First-principles data

Within DD-RSH-CAM with spin-orbit coupling, Be3 Mg1 Se4 [I$\bar{4}$2m] is found to have a calculated E$_{gap}$ of 3.91 eV. Within r2SCAN meta-GGA, Tl2LaAgTe3 [Cmcm] is found to have a ΔH$_{f}$ of -0.80 eV per atom. Within RPBE, LiGa2 [P63/mmc] (compare: mixture) is found to have a V$_{RPBE}$ of 18.30 Å^3/atom and a RPBE enthalpy of formation ΔH$_{f}$ at 0 K of -0.233 eV per atom. Ag2ZnGeTe4 [Pc] was studied in HSE06 hybrid DFT, where its calculated minimum direct band gap equals 1.03 eV. Within r2SCAN meta-GGA, the (11-22) surface of K7Cu5Si5H10 [P321] (remark: perhaps lowered by a distortion) is found to have a surface formation energy of 0.07 J/m^2. La2 Mo2 Nb1 O12 Tl1 [P$\bar{1}$] was studied in r2SCAN meta-GGA, where its cell volume per atom equals 15.2 Å^3/atom. Within r2SCAN meta-GGA, C6 Ge1 La2 Zn1 [P$\bar{6}$m2] is found to have a cell volume per atom of 14.8 Å^3/atom. As2 Br1 Ga2 H1 [P3m1] was studied in HSE06+D3, where its ΔH$_{f}$ equals -0.40 eV per atom.